Relaxed structures from a DFT study of these cases:
- triisobutylaluminium adsorbed on a full inhibitor layer of (dimethylamino)trimethylsilane (bound by SiMe3(NMe2) + H* → SiC3H9* + C2H7N; 0.7 per nm²) on methylated amorphous SiO2 (a model of SiOCH), with 2.8 Si-CH3 and 1.4 OH per nm²
- the reaction O-H* + Al(iBu)3 → O-Al(iBu)2* + isobutane (Al(iBu)3 = triisobutylaluminium) at a full inhibitor layer of (dimethylamino)trimethylsilane (bound by SiMe3(NMe2) + H* → SiC3H9* + C2H7N; 0.7 per nm²) on methylated amorphous SiO2 (a model of SiOCH), with 2.8 Si-CH3 and 1.4 OH per nm²
- the reaction O-[C3H9Si]* + Al(iBu)3 → O-Al(iBu)2* + [C3H9Si]iBu (Al(iBu)3 = triisobutylaluminium) at a full inhibitor layer of (dimethylamino)trimethylsilane (bound by SiMe3(NMe2) + H* → SiC3H9* + C2H7N; 0.7 per nm²) on methylated amorphous SiO2 (a model of SiOCH), with 2.8 Si-CH3 and 1.4 OH per nm²

They can include metastable forms and reference structures, such as a clean host or a free molecule. Learned potentials proposed many of the starting structures, and made any amorphous part.

A slab (AlC19H55O56Si30), relaxed in r2SCAN+rVV10 with the first 34 atoms held:
161
Lattice="12.0481 0 0 -0.1842 12.0409 0 0 0 30" pbc="T T F"
H 6.495 8.504 6
H 1.397 2.37 6.221
H 5.891 4.253 6.189
H 11.44 11.547 6.236
O 0.269 11.591 6.618
O 0.771 2.226 6.933
O 8.161 3.645 7.092
H 10.633 4.226 7.212
Si 6.606 3.958 7.436
Si 6.571 8.685 7.449
Si 0.771 0.764 7.654
O 7.192 10.182 7.744
H 2.94 4.14 7.884
Si 9.444 3.98 8.027
O 5.941 2.668 8.148
O 7.549 7.546 8.092
O 5.076 8.57 8.086
O 2.237 0.405 8.21
O 6.488 5.182 8.481
O 9.145 0.083 8.704
O 11.695 0.874 8.784
O 9.067 5.368 8.81
O 3.884 10.753 8.875
O 9.703 2.679 8.951
Si 7.654 6.183 8.968
Si 7.948 10.878 9.001
Si 3.326 0.06 9.346
Si 10.2 1.178 9.301
Si 4.285 9.267 9.312
O 8.806 9.659 9.647
O 2.968 8.441 9.835
O 6.863 11.426 10.101
O 5.329 9.28 10.562
O 2.308 11.819 10.685
Si 3.023 4.297 9.329
O 3.03 5.893 9.459
O 4.473 1.163 9.662
Si 5.37 2.512 9.671
O 4.389 3.744 9.992
O 1.81 3.599 10.15
O 7.299 6.461 10.515
Si 2.846 7.019 10.571
O 6.537 2.619 10.813
O 10.325 1.092 10.903
Si 9.197 9.477 11.214
O 1.395 6.771 11.258
O 11.731 3.267 11.531
O 10.68 10.005 11.494
O 4.122 7.035 11.588
Si 1.303 3.314 11.664
O 9.01 7.964 11.719
Si 7.093 11.474 11.713
Si 10.468 2.344 11.921
O 9.039 3.164 11.864
Si 4.962 8.401 11.917
Si 7.583 2.412 12.039
Si 7.664 7.09 11.951
Si 1.993 0.292 12.129
O 7.947 0.847 12.063
O 8.168 10.349 12.094
O 1.966 1.926 12.215
O 0.297 11.841 12.31
O 6.4 7.963 12.517
O 1.694 4.573 12.641
Si 1.156 6.117 12.732
O 5.856 11.293 12.738
Si 11.425 10.618 12.788
O 3.982 9.255 12.874
O 7.987 5.967 13.039
O 0.284 9.395 13.329
O 2.698 11.597 13.27
O 10.762 1.838 13.411
O 11.705 6.11 13.356
O 7.08 2.754 13.543
H 9.191 3.907 13.746
O 1.93 7.194 13.687
O 10.387 11.256 13.871
Si 3.352 10.28 13.962
Si 1.144 8.473 14.345
Si 5.966 11.264 14.403
Si 10.337 0.719 14.497
O 9.139 4.291 14.632
Si 8.496 5.795 14.579
H 7.061 9.123 14.624
H 8.272 10.396 14.677
O 8.789 1.015 14.848
O 6.238 0.735 14.949
Si 7.394 1.872 14.921
Si 11.301 6.464 14.932
O 9.719 6.825 14.935
O 2.296 9.464 14.913
O 4.525 10.741 14.946
C 7.272 10.124 15.004
H 4.37 4.132 15.062
O 0.092 7.819 15.385
H 6.227 5.559 15.46
H 2.739 3.758 15.6
H 4.009 6.568 15.605
O 11.27 0.897 15.781
C 7.123 6.107 15.753
H 6.88 7.172 15.756
C 3.774 3.87 15.941
H 11.173 4.208 15.896
H 0.774 4.842 15.932
C 11.771 5.101 16.072
H 2.389 6.204 16.119
H 7.248 10.088 16.095
H 4.109 2.891 16.299
C 7.278 2.786 16.506
H 6.451 3.494 16.51
C 3.414 6.317 16.494
H 11.099 9.879 16.612
H 8.198 3.313 16.746
H 7.385 5.827 16.774
H 1.648 11.624 16.772
H 5.143 9.334 16.896
C 3.864 4.944 17.027
H 9.548 10.627 16.993
H 11.648 5.417 17.111
Si 11.542 0.229 17.277
H 7.08 2.045 17.285
H 4.913 5.021 17.343
C 10.599 10.57 17.294
H 1.739 1.228 17.408
C 1.339 0.216 17.514
H 5.94 11.564 17.588
Al 3.4 7.871 17.711
C 5.052 8.918 17.912
H 1.985 4.47 18.004
H 5.935 8.271 18.021
H 1.388 9.36 17.991
C 3.051 4.522 18.249
H 0.928 7.717 18.334
H 10.63 10.125 18.291
H 9.629 1.344 18.37
C 10.711 1.328 18.529
H 11.077 2.355 18.453
C 1.711 8.462 18.54
H 7.163 10.654 18.493
H 1.435 11.888 18.504
H 3.358 3.539 18.614
C 6.169 11.112 18.556
C 5.122 10.063 18.934
H 4.15 10.575 18.959
H 3.161 5.231 19.075
H 6.219 11.914 19.299
H 10.892 0.981 19.549
C 1.722 8.767 20.046
H 0.17 10.287 20.011
H 2.5 9.515 20.248
H 11.624 8.653 20.317
H 6.391 9.036 20.348
C 5.409 9.52 20.33
C 0.394 9.349 20.525
H 3.041 7.108 20.572
H 4.67 8.775 20.633
H 1.32 6.73 20.659
C 2.061 7.513 20.847
H 5.414 10.314 21.08
H 0.403 9.549 21.6
H 2.078 7.709 21.922

A slab (AlC19H55O56Si30), relaxed in r2SCAN+rVV10 with the first 34 atoms held:
161
Lattice="12.0481 0 0 -0.1842 12.0409 0 0 0 30" pbc="T T F"
H 6.495 8.504 6
H 1.397 2.37 6.221
H 5.891 4.253 6.189
H 11.44 11.547 6.236
O 0.269 11.591 6.618
O 0.771 2.226 6.933
O 8.161 3.645 7.092
H 10.633 4.226 7.212
Si 6.606 3.958 7.436
Si 6.571 8.685 7.449
Si 0.771 0.764 7.654
O 7.192 10.182 7.744
H 2.94 4.14 7.884
Si 9.444 3.98 8.027
O 5.941 2.668 8.148
O 7.549 7.546 8.092
O 5.076 8.57 8.086
O 2.237 0.405 8.21
O 6.488 5.182 8.481
O 9.145 0.083 8.704
O 11.695 0.874 8.784
O 9.067 5.368 8.81
O 3.884 10.753 8.875
O 9.703 2.679 8.951
Si 7.654 6.183 8.968
Si 7.948 10.878 9.001
Si 3.326 0.06 9.346
Si 10.2 1.178 9.301
Si 4.285 9.267 9.312
O 8.806 9.659 9.647
O 2.968 8.441 9.835
O 6.863 11.426 10.101
O 5.329 9.28 10.562
O 2.308 11.819 10.685
Si 3.013 4.298 9.333
O 3.003 5.893 9.473
O 4.473 1.165 9.664
Si 5.367 2.516 9.67
O 4.384 3.748 9.989
O 1.803 3.599 10.16
O 7.305 6.47 10.514
Si 2.848 7.025 10.585
O 6.538 2.632 10.81
O 10.324 1.082 10.904
Si 9.206 9.485 11.211
O 1.411 6.795 11.307
O 10.683 10.035 11.474
O 11.731 3.249 11.553
O 4.139 7.031 11.581
Si 1.301 3.315 11.677
O 9.023 7.972 11.721
Si 7.093 11.469 11.71
Si 10.471 2.32 11.938
O 9.048 3.149 11.875
Si 7.68 7.093 11.95
Si 4.974 8.398 11.917
Si 7.58 2.417 12.039
Si 2.011 0.295 12.133
O 7.926 0.849 12.066
O 8.177 10.355 12.093
O 1.975 1.929 12.22
O 0.324 11.83 12.348
O 6.414 7.965 12.52
O 1.681 4.574 12.657
O 5.853 11.264 12.726
Si 1.156 6.123 12.769
Si 11.434 10.603 12.786
O 3.981 9.24 12.874
O 8.013 5.955 13.019
O 0.271 9.345 13.279
O 2.756 11.62 13.254
O 10.765 1.802 13.427
O 11.694 6.132 13.373
O 7.08 2.769 13.542
H 9.23 3.88 13.733
O 1.929 7.171 13.761
O 10.399 11.228 13.882
Si 3.357 10.278 13.952
Si 1.128 8.481 14.352
Si 5.961 11.259 14.386
Si 10.322 0.684 14.516
O 9.191 4.274 14.615
Si 8.499 5.757 14.563
H 8.261 10.344 14.601
O 8.765 0.989 14.822
H 7.015 9.116 14.797
O 6.211 0.739 14.906
Si 7.382 1.861 14.905
Si 11.284 6.498 14.948
O 2.253 9.517 14.873
O 4.537 10.711 14.948
O 9.688 6.812 14.962
C 7.278 10.151 15.025
H 2.226 1.086 15.304
H 6.246 5.322 15.381
O 0.047 7.87 15.39
H 1.53 2.684 15.587
H 6.698 7.01 15.607
C 7.062 5.982 15.681
H 11.358 4.203 15.809
O 11.168 0.834 15.851
C 1.813 1.746 16.072
H 0.844 5.058 16.083
C 11.804 5.156 16.09
H 7.359 10.259 16.109
H 4.579 8.184 16.246
H 3.657 5.831 16.301
C 7.245 2.742 16.508
H 6.314 3.305 16.58
H 8.084 3.402 16.709
H 7.303 5.791 16.727
H 2.622 1.961 16.775
H 1.103 10.699 16.795
Si 0.363 0.961 16.935
H 11.506 5.394 17.115
H 3.24 8.66 17.241
H 5.1 0.212 17.285
H 7.218 1.968 17.281
H 7.781 8.226 17.262
C 4.287 8.326 17.298
H 9.636 9.83 17.329
C 3.406 5.959 17.358
H 2.372 6.313 17.411
C 0.589 11.296 17.551
H 3.453 4.979 17.846
H 10.203 8.237 17.827
H 11.733 10.762 17.85
H 3.433 11.609 17.923
H 11.484 3 17.997
H 5.354 6.587 17.972
C 4.331 6.978 18.024
Al 5.299 9.858 18.019
C 9.541 9.062 18.102
C 4.512 11.659 18.118
C 8.09 8.609 18.242
C 11.789 2.01 18.34
H 7.603 10.727 18.302
H 1.244 11.352 18.425
H 4.717 2.35 18.582
C 7.169 9.776 18.651
H 10.927 1.538 18.82
H 8.588 6.601 18.917
H 9.898 9.488 19.046
H 0.513 2.144 19.102
C 7.987 7.457 19.236
H 3.244 1.702 19.307
C 4.939 0.363 19.439
C 4.331 1.766 19.421
H 6.955 7.12 19.359
C 3.962 7.142 19.496
H 6.023 0.47 19.584
H 2.957 7.565 19.588
H 7.189 9.881 19.747
H 3.976 6.189 20.029
H 4.656 7.817 20.011
H 8.352 7.772 20.219
H 4.539 2.316 20.343
H 3.128 11.444 20.499
C 4.204 11.607 20.619
H 4.681 10.623 20.7
H 4.544 0.081 21.57

A slab (AlC19H55O56Si30), relaxed in r2SCAN+rVV10 with the first 34 atoms held:
161
Lattice="12.0481 0 0 -0.1842 12.0409 0 0 0 30" pbc="T T F"
H 6.495 8.504 6
H 1.397 2.37 6.221
H 5.891 4.253 6.189
H 11.44 11.547 6.236
O 0.269 11.591 6.618
O 0.771 2.226 6.933
O 8.161 3.645 7.092
H 10.633 4.226 7.212
Si 6.606 3.958 7.436
Si 6.571 8.685 7.449
Si 0.771 0.764 7.654
O 7.192 10.182 7.744
H 2.94 4.14 7.884
Si 9.444 3.98 8.027
O 5.941 2.668 8.148
O 7.549 7.546 8.092
O 5.076 8.57 8.086
O 2.237 0.405 8.21
O 6.488 5.182 8.481
O 9.145 0.083 8.704
O 11.695 0.874 8.784
O 9.067 5.368 8.81
O 3.884 10.753 8.875
O 9.703 2.679 8.951
Si 7.654 6.183 8.968
Si 7.948 10.878 9.001
Si 3.326 0.06 9.346
Si 10.2 1.178 9.301
Si 4.285 9.267 9.312
O 8.806 9.659 9.647
O 2.968 8.441 9.835
O 6.863 11.426 10.101
O 5.329 9.28 10.562
O 2.308 11.819 10.685
Si 3.02 4.298 9.329
O 3.026 5.894 9.459
O 4.474 1.162 9.663
Si 5.368 2.514 9.67
O 4.386 3.744 9.991
O 1.805 3.6 10.149
O 7.3 6.464 10.516
Si 2.847 7.02 10.574
O 6.534 2.627 10.813
O 10.325 1.091 10.903
Si 9.201 9.479 11.214
O 1.398 6.773 11.266
O 11.731 3.266 11.535
O 10.685 10.01 11.49
O 4.127 7.034 11.586
Si 1.303 3.315 11.665
O 9.011 7.967 11.72
Si 7.095 11.473 11.714
Si 10.466 2.342 11.921
O 9.039 3.165 11.861
Si 4.964 8.402 11.917
Si 7.581 2.416 12.038
Si 7.665 7.094 11.952
Si 2 0.293 12.132
O 7.94 0.851 12.057
O 8.177 10.355 12.094
O 1.97 1.927 12.214
O 0.306 11.838 12.319
O 6.402 7.969 12.519
O 1.699 4.572 12.642
Si 1.161 6.116 12.739
O 5.862 11.283 12.745
Si 11.431 10.613 12.789
O 3.975 9.255 12.868
O 7.985 5.966 13.037
O 0.288 9.384 13.319
O 2.716 11.606 13.271
O 10.755 1.831 13.41
O 11.71 6.108 13.364
O 7.08 2.756 13.543
H 9.204 3.908 13.727
O 1.936 7.192 13.696
O 10.397 11.249 13.878
Si 3.356 10.279 13.962
Si 1.147 8.473 14.348
Si 5.967 11.262 14.41
Si 10.329 0.713 14.496
O 9.165 4.292 14.613
Si 8.505 5.789 14.572
H 8.276 10.374 14.643
O 8.773 0.994 14.829
H 7.044 9.123 14.751
O 6.22 0.74 14.944
Si 7.388 1.865 14.916
Si 11.299 6.47 14.937
O 9.717 6.832 14.927
O 2.291 9.474 14.91
C 7.287 10.149 15.032
O 4.534 10.717 14.952
H 4.348 4.143 15.163
O 0.088 7.827 15.386
H 6.252 5.505 15.477
H 4.037 6.611 15.582
H 2.719 3.826 15.735
O 11.246 0.916 15.785
C 7.138 6.073 15.758
H 6.87 7.132 15.765
H 11.221 4.199 15.882
H 0.784 4.916 16.023
C 3.758 3.937 16.06
C 11.763 5.119 16.094
H 2.418 6.322 16.149
H 7.317 10.204 16.123
C 7.297 2.773 16.506
H 4.079 2.972 16.465
H 6.448 3.454 16.541
C 3.455 6.419 16.493
H 11.167 9.927 16.618
H 8.208 3.327 16.717
H 1.703 11.682 16.651
H 7.42 5.802 16.776
C 3.88 5.063 17.088
H 11.557 5.427 17.122
H 1.809 1.312 17.216
H 5.86 8.838 17.182
H 9.645 10.634 17.157
Si 11.622 0.277 17.268
H 7.149 2.024 17.288
C 1.429 0.302 17.391
H 4.933 5.131 17.393
C 10.721 10.603 17.352
H 5.435 11.368 17.542
Al 3.562 7.97 17.706
H 1.538 9.499 17.949
H 1.999 4.69 18.101
C 5.367 8.627 18.143
H 3.876 10.943 18.231
C 3.066 4.725 18.336
H 10.861 10.153 18.337
H 1.59 12.024 18.378
H 9.767 1.402 18.455
H 11.22 2.408 18.45
H 5.924 7.763 18.538
H 1.152 7.895 18.495
H 7.583 10.313 18.461
C 4.932 11.091 18.472
C 10.856 1.383 18.553
C 1.929 8.672 18.557
H 3.35 3.755 18.749
H 3.201 5.471 19.127
C 5.559 9.834 19.07
H 5.005 11.94 19.156
C 7.035 10.084 19.38
H 11.092 1.044 19.564
H 7.502 9.206 19.83
C 2.068 9.121 20.02
H 5.056 9.626 20.023
H 0.407 10.522 20.023
H 2.801 9.936 20.066
H 7.167 10.927 20.064
H -0.026 8.889 20.531
H 3.571 7.63 20.55
C 0.754 9.655 20.587
H 1.902 7.128 20.849
C 2.589 7.979 20.888
H 0.857 9.954 21.634
H 2.693 8.277 21.934

A slab (C7H28O56Si30), relaxed in r2SCAN+rVV10 with the first 34 atoms held:
121
Lattice="12.0481 0 0 -0.1842 12.0409 0 0 0 27.5" pbc="T T F"
H 6.495 8.504 6
H 1.397 2.37 6.221
H 5.891 4.253 6.189
H 11.44 11.547 6.235
O 0.269 11.591 6.618
O 0.771 2.226 6.933
O 8.161 3.645 7.092
H 10.633 4.226 7.212
Si 6.606 3.958 7.436
Si 6.571 8.685 7.449
Si 0.771 0.764 7.654
O 7.192 10.182 7.743
H 2.94 4.14 7.884
Si 9.444 3.98 8.027
O 5.941 2.668 8.148
O 7.549 7.546 8.092
O 5.076 8.57 8.086
O 2.237 0.405 8.21
O 6.488 5.182 8.481
O 9.145 0.083 8.704
O 11.695 0.874 8.784
O 9.067 5.368 8.81
O 3.884 10.753 8.875
O 9.703 2.679 8.951
Si 7.654 6.183 8.968
Si 7.948 10.878 9
Si 3.326 0.06 9.347
Si 10.2 1.178 9.301
Si 4.285 9.267 9.312
O 8.806 9.659 9.647
O 2.968 8.441 9.835
O 6.863 11.426 10.101
O 5.329 9.28 10.562
O 2.308 11.819 10.685
Si 3.017 4.298 9.33
O 3.009 5.892 9.471
O 4.472 1.165 9.662
Si 5.367 2.515 9.67
O 4.386 3.747 9.99
O 1.804 3.596 10.149
O 7.306 6.462 10.517
Si 2.847 7.024 10.581
O 6.535 2.625 10.813
O 10.325 1.087 10.903
Si 9.204 9.48 11.211
O 1.405 6.798 11.292
O 11.727 3.263 11.537
O 10.685 10.022 11.473
O 4.132 7.034 11.585
Si 1.298 3.316 11.664
O 9.02 7.966 11.718
Si 7.095 11.467 11.715
Si 10.467 2.336 11.924
O 9.041 3.158 11.864
Si 4.968 8.402 11.918
Si 7.581 2.411 12.037
Si 7.675 7.09 11.952
Si 2.004 0.295 12.133
O 7.937 0.846 12.062
O 8.178 10.35 12.096
O 1.965 1.929 12.214
O 0.315 11.83 12.331
O 6.408 7.963 12.516
O 1.687 4.576 12.64
O 5.867 11.268 12.746
Si 1.157 6.122 12.753
Si 11.432 10.603 12.78
O 3.977 9.25 12.869
O 8.008 5.967 13.038
O 0.269 9.353 13.291
O 2.736 11.618 13.261
O 10.759 1.822 13.411
O 11.698 6.127 13.361
O 7.085 2.755 13.543
O 1.93 7.169 13.744
H 9.215 3.889 13.75
O 10.393 11.236 13.868
Si 3.355 10.282 13.957
Si 1.135 8.478 14.346
Si 5.965 11.247 14.411
Si 10.335 0.698 14.493
O 9.173 4.282 14.632
Si 8.503 5.774 14.579
H 7.074 9.116 14.671
O 8.787 1.001 14.844
H 8.278 10.394 14.768
O 6.234 0.726 14.936
Si 7.392 1.859 14.911
Si 11.304 6.477 14.942
O 2.263 9.5 14.881
O 4.53 10.718 14.949
O 9.714 6.805 14.969
C 7.265 10.12 15.053
H 6.222 5.483 15.413
O 0.065 7.851 15.387
C 7.094 6.059 15.723
H 6.824 7.117 15.698
O 11.261 0.871 15.781
H 11.45 4.162 15.771
H 0.901 5.073 16.049
C 11.858 5.128 16.066
H 7.196 10.091 16.143
C 7.257 2.773 16.496
H 6.37 3.405 16.523
H 8.134 3.38 16.705
H 11.003 9.923 16.688
H 1.632 11.529 16.696
H 7.338 5.803 16.754
H 11.557 5.34 17.095
Si 11.593 0.261 17.285
H 1.839 1.157 17.273
H 7.149 2.024 17.284
H 9.54 10.677 17.325
C 1.394 0.173 17.435
C 10.626 10.619 17.44
H 9.774 1.505 18.403
H 11.263 2.454 18.375
H 10.83 10.184 18.422
H 1.517 11.864 18.423
C 10.86 1.448 18.518
H 11.071 1.145 19.546

A slab (C7H28O56Si30), relaxed in r2SCAN+rVV10 with the first 34 atoms held:
121
Lattice="12.0481 0 0 -0.1842 12.0409 0 0 0 27.5" pbc="T T F"
H 6.495 8.504 6
H 1.397 2.37 6.221
H 5.891 4.253 6.189
H 11.44 11.547 6.235
O 0.269 11.591 6.618
O 0.771 2.226 6.933
O 8.161 3.645 7.092
H 10.633 4.226 7.212
Si 6.606 3.958 7.436
Si 6.571 8.685 7.449
Si 0.771 0.764 7.654
O 7.192 10.182 7.743
H 2.94 4.14 7.884
Si 9.444 3.98 8.027
O 5.941 2.668 8.148
O 7.549 7.546 8.092
O 5.076 8.57 8.086
O 2.237 0.405 8.21
O 6.488 5.182 8.481
O 9.145 0.083 8.704
O 11.695 0.874 8.784
O 9.067 5.368 8.81
O 3.884 10.753 8.875
O 9.703 2.679 8.951
Si 7.654 6.183 8.968
Si 7.948 10.878 9
Si 3.326 0.06 9.347
Si 10.2 1.178 9.301
Si 4.285 9.267 9.312
O 8.806 9.659 9.647
O 2.968 8.441 9.835
O 6.863 11.426 10.101
O 5.329 9.28 10.562
O 2.308 11.819 10.685
Si 3.018 4.298 9.33
O 3.013 5.893 9.469
O 4.473 1.164 9.662
Si 5.367 2.514 9.67
O 4.386 3.746 9.99
O 1.805 3.599 10.15
O 7.306 6.461 10.517
Si 2.848 7.024 10.58
O 6.534 2.621 10.814
O 10.326 1.09 10.903
Si 9.202 9.48 11.212
O 1.406 6.793 11.289
O 11.726 3.268 11.534
O 10.682 10.025 11.475
O 4.132 7.034 11.585
Si 1.297 3.317 11.664
O 9.02 7.966 11.718
Si 7.095 11.467 11.715
Si 10.467 2.34 11.922
O 9.038 3.159 11.865
Si 4.968 8.402 11.918
Si 7.581 2.409 12.038
Si 7.675 7.091 11.952
Si 2.004 0.295 12.132
O 7.94 0.844 12.064
O 8.175 10.347 12.097
O 1.961 1.929 12.212
O 0.316 11.827 12.335
O 6.408 7.963 12.516
O 1.687 4.575 12.643
O 5.865 11.271 12.745
Si 1.158 6.122 12.753
Si 11.429 10.605 12.783
O 3.977 9.251 12.868
O 8.005 5.967 13.039
O 0.26 9.352 13.299
O 2.737 11.62 13.26
O 10.762 1.828 13.409
O 11.701 6.126 13.362
O 7.083 2.751 13.544
O 1.932 7.175 13.737
H 9.208 3.889 13.756
O 10.39 11.243 13.87
Si 3.355 10.284 13.955
Si 1.134 8.477 14.348
Si 5.966 11.243 14.411
Si 10.339 0.706 14.494
O 9.165 4.284 14.637
Si 8.503 5.779 14.58
H 7.098 9.117 14.626
H 8.279 10.409 14.782
O 6.241 0.719 14.942
O 8.793 1.011 14.852
Si 7.393 1.859 14.915
Si 11.305 6.475 14.943
O 2.261 9.504 14.879
O 4.529 10.717 14.95
O 9.716 6.811 14.963
C 7.267 10.112 15.041
H 6.229 5.488 15.438
O 0.07 7.846 15.392
H 11.441 4.154 15.744
C 7.103 6.071 15.732
H 6.827 7.127 15.7
O 11.273 0.882 15.777
H 0.875 5.066 16.095
C 11.832 5.118 16.067
H 7.181 10.048 16.129
C 7.245 2.773 16.499
H 6.356 3.402 16.518
H 8.118 3.382 16.716
H 10.947 9.94 16.666
H 1.623 11.456 16.699
H 7.358 5.827 16.764
H 11.487 5.31 17.086
H 1.877 1.095 17.236
Si 11.604 0.262 17.277
H 7.132 2.024 17.286
H 9.511 10.728 17.321
C 1.403 0.129 17.42
C 10.595 10.64 17.428
H 9.829 1.564 18.398
H 11.354 2.452 18.393
H 10.794 10.19 18.404
H 1.516 11.836 18.417
C 10.911 1.462 18.52
H 11.102 1.138 19.545

A slab (C7H28O56Si30), relaxed in r2SCAN+rVV10 with the first 34 atoms held:
121
Lattice="12.0481 0 0 -0.1842 12.0409 0 0 0 27.5" pbc="T T F"
H 6.495 8.504 6
H 1.397 2.37 6.221
H 5.891 4.253 6.189
H 11.44 11.547 6.235
O 0.269 11.591 6.618
O 0.771 2.226 6.933
O 8.161 3.645 7.092
H 10.633 4.226 7.212
Si 6.606 3.958 7.436
Si 6.571 8.685 7.449
Si 0.771 0.764 7.654
O 7.192 10.182 7.743
H 2.94 4.14 7.884
Si 9.444 3.98 8.027
O 5.941 2.668 8.148
O 7.549 7.546 8.092
O 5.076 8.57 8.086
O 2.237 0.405 8.21
O 6.488 5.182 8.481
O 9.145 0.083 8.704
O 11.695 0.874 8.784
O 9.067 5.368 8.81
O 3.884 10.753 8.875
O 9.703 2.679 8.951
Si 7.654 6.183 8.968
Si 7.948 10.878 9
Si 3.326 0.06 9.347
Si 10.2 1.178 9.301
Si 4.285 9.267 9.312
O 8.806 9.659 9.647
O 2.968 8.441 9.835
O 6.863 11.426 10.101
O 5.329 9.28 10.562
O 2.308 11.819 10.685
Si 3.016 4.299 9.331
O 3.015 5.894 9.467
O 4.473 1.164 9.664
Si 5.368 2.515 9.67
O 4.383 3.744 9.991
O 1.802 3.606 10.155
O 7.304 6.467 10.514
Si 2.85 7.023 10.58
O 6.539 2.632 10.81
O 10.325 1.085 10.904
Si 9.202 9.483 11.212
O 1.409 6.788 11.291
O 11.729 3.254 11.548
O 10.681 10.032 11.473
O 4.136 7.032 11.583
Si 1.299 3.316 11.67
O 9.02 7.969 11.72
Si 7.092 11.467 11.715
Si 10.472 2.323 11.938
O 9.046 3.15 11.884
Si 7.674 7.093 11.949
Si 4.97 8.401 11.917
Si 7.579 2.412 12.039
Si 2.006 0.297 12.13
O 7.932 0.847 12.057
O 8.176 10.351 12.097
O 1.974 1.931 12.213
O 0.315 11.841 12.333
O 6.41 7.967 12.517
O 1.679 4.573 12.654
O 5.864 11.27 12.747
Si 1.154 6.122 12.755
Si 11.436 10.608 12.778
O 3.979 9.249 12.866
O 7.997 5.959 13.027
O 0.289 9.36 13.265
O 2.737 11.618 13.258
O 10.776 1.806 13.426
O 11.692 6.135 13.356
O 7.07 2.757 13.541
H 9.214 3.892 13.733
O 1.927 7.169 13.746
O 10.407 11.231 13.881
Si 3.357 10.281 13.953
Si 1.134 8.484 14.336
Si 5.962 11.25 14.414
Si 10.323 0.686 14.51
O 9.182 4.287 14.615
Si 8.498 5.772 14.567
H 7.063 9.117 14.685
H 8.273 10.39 14.746
O 8.767 0.991 14.807
O 6.218 0.73 14.938
Si 7.382 1.856 14.905
Si 11.287 6.506 14.929
O 9.695 6.823 14.946
O 2.265 9.5 14.875
O 4.526 10.718 14.951
C 7.265 10.125 15.052
H 2.297 1.163 15.264
H 1.38 2.671 15.266
H 6.24 5.417 15.433
O 0.048 7.879 15.37
C 7.091 6.037 15.717
H 6.778 7.081 15.666
H 11.368 4.216 15.804
O 11.154 0.836 15.856
C 1.767 1.873 15.904
H 0.854 5.074 16.066
C 11.814 5.172 16.077
H 7.217 10.109 16.144
C 7.272 2.757 16.499
H 2.507 2.314 16.576
H 6.349 3.333 16.574
H 8.12 3.411 16.677
H 1.039 10.756 16.657
H 7.354 5.82 16.753
Si 0.401 1.043 16.861
H 11.519 5.418 17.1
H 7.248 1.995 17.282
C 0.748 11.414 17.478
H 11.501 3.06 17.955
H -0.053 10.925 18.035
H 1.612 11.503 18.141
C 11.865 2.087 18.287
H 11.052 1.587 18.819
H 0.625 2.257 19.002
